DFT results

Formula; Symmetry; System; observed; Theory; Remark; Result
Cs3CuO; P63/mmc; -0.5% uniaxial strain along [1-100]; -; DFT-PBEsol; -; "lattice constant a 7.753 Å; lattice constant c 6.984 Å; density 4.359 g/cm³; mean distance to the nearest neighbour 2.984 Å; shortest distance from Cu to its first shell of neighbours 3.876 Å; longest distance from Cu to its first shell of neighbours 4.207 Å"
rhombohedral Fe₂BiScO₆; R3, No. 146; no spin; -; DFT (LDA); -; "lattice constant a 5.211 Å; lattice constant c 12.68 Å; density 7.714 g/cm³; mean distance to the nearest neighbour 1.948 Å"
Mn6IrPd; P-6m2; -; -; DFT-PBE; -; "lattice constant a 5.197 Å; lattice constant c 4.029 Å; density 11.07 g/cm³; mean distance to the nearest neighbour 2.427 Å"
monoclinic ordered AlAs₀.₇₅Sb₀.₂₅; Cm, No. 8; -; -; DFT (r2SCAN); -; "lattice constant a 13.47 Å; lattice constant b 8.185 Å; lattice constant c 9.776 Å; density 3.861 g/cm³; mean distance to the nearest neighbour 2.485 Å; β of the conventional cell 133.5 °"
monoclinic ordered Mg₀.₂₅Cd₀.₂₅Zn₀.₅O; Cm, No. 8; -; -; DFT-PBE; -; "lattice constant a 12.27 Å; lattice constant b 3.372 Å; lattice constant c 5.837 Å; density 5.145 g/cm³; mean distance to the nearest neighbour 2.020 Å; β of the conventional cell 117.6 °"
monoclinic ordered W₀.₅Mo₀.₅Se₁.₇₅Te₀.₂₅; Pm, No. 6; -; -; rev-vdW-DF2; -; "lattice constant a 6.890 Å; lattice constant b 3.334 Å; lattice constant c 11.54 Å; density 8.077 g/cm³; mean distance to the nearest neighbour 2.556 Å; β of the conventional cell 106.0 °"
orthorhombic ordered Ba₀.₅Sr₀.₅RuO₃; Amm2, No. 38; +0.5% uniaxial strain along [001]; -; DFT-PBEsol; -; "lattice constant a 7.448 Å; lattice constant b 3.245 Å; lattice constant c 10.38 Å; density 6.928 g/cm³; mean distance to the nearest neighbour 2.109 Å; shortest distance from Ru to its first shell of neighbours 1.932 Å"
cubic Ca₂SbPO₆; Fm3̄m, No. 225; -; -; DFT-PBE; -; "lattice constant a 7.880 Å; density 4.464 g/cm³; mean distance to the nearest neighbour 1.994 Å"
orthorhombic SnTiS₄; Imma, No. 74; at 3 GPa; -; DFT-PBEsol; -; "lattice constant a 6.738 Å; lattice constant b 7.145 Å; lattice constant c 9.911 Å; density 4.104 g/cm³; mean distance to the nearest neighbour 2.439 Å; shortest distance from Sn to its first shell of neighbours 2.520 Å"
tetragonal Sn₄CoMn; I422, No. 97; +2.25% biaxial strain in the (110) plane; -; DFT-PBE; doubtful; "lattice constant a 6.622 Å; lattice constant c 5.494 Å; density 8.120 g/cm³; mean distance to the nearest neighbour 2.805 Å; shortest distance from Mn to its first shell of neighbours 2.747 Å; longest distance from Mn to its first shell of neighbours 2.861 Å"
orthorhombic YbSi; Cmcm, No. 63; -; a = 4.19, c = 3.77 Å (on the paper's own axes), density 8.169 g/cm³ (X-ray); DFT-PBE; -; "lattice constant a 4.506 Å; lattice constant b 10.66 Å; lattice constant c 3.877 Å; density 7.173 g/cm³; mean distance to the nearest neighbour 2.751 Å; shortest distance from Yb to its first shell of neighbours 3.064 Å"
orthorhombic Mn₂Cr₂Bi₂O₉; Pbam, No. 55; -; -; PBE+U; -; "lattice constant a 8.299 Å; lattice constant b 8.761 Å; lattice constant c 6.219 Å"
orthorhombic Ga₂BAs₃; Imm2, No. 44; -; -; DFT-PBE; -; "lattice constant a 3.821 Å; lattice constant b 11.52 Å; lattice constant c 5.513 Å; density 5.133 g/cm³; mean distance to the nearest neighbour 2.236 Å; shortest distance from As to its first shell of neighbours 2.094 Å"
tetragonal ZnSnO₂; P4mm, No. 99; at 6 GPa; -; rev-vdW-DF2; -; "lattice constant a 3.836 Å; lattice constant c 3.932 Å; density 6.203 g/cm³; mean distance to the nearest neighbour 2.058 Å"
cubic potassium hexabromostannate(IV); Fm3̄m, No. 225; -; "a = 10.5 Å (J1_1 (K2PtCl6 type), diffraction); K2SnBr6 (phase not stated): density 3.783 g/cm³"; DFT-PBEsol; -; "lattice constant a 10.52 Å; density 3.860 g/cm³; mean distance to the nearest neighbour 2.857 Å; shortest distance from Sn to its first shell of neighbours 2.611 Å; longest distance from Sn to its first shell of neighbours 2.611 Å"
1T-titanium(IV) selenide; -; at 1 GPa; "TiSe2 (hexagonal, P-3m1) at ambient pressure: density 5.26 g/cm³; TiSe2 (octahedral, P-3m1) at ambient pressure: a = 3.535, c = 6.004 Å"; PBE+D3(BJ); -; "lattice constant a 3.463 Å; lattice constant c 5.793 Å; density 5.681 g/cm³; mean distance to the nearest neighbour 2.534 Å; shortest distance from Ti to its first shell of neighbours 2.534 Å; longest distance from Ti to its first shell of neighbours 2.534 Å"